Simulation summary

Q: What does HSE06 ΔSCF on r²SCAN+rVV10 geometries give for a surface Al atom (bonded to 4 O, and to Cl of the adsorbate; 1.0 Å below the adsorbate-free surface's top heavy atom) beside reacted HfCl4 (split into Cl3Hf (on Al and O) and Cl (on Al)) on pristine surface of amorphous Al$_{2}$O$_{3}$ (areal coverage of 0.90 per square nanometer) (remark: its lab check passed, but had no case like this; one small patch, and a learned potential made the glass; other products may be lower)?
A: The Al 2p3/2 binding energy shift relative to the substrate peak is 0.36 eV.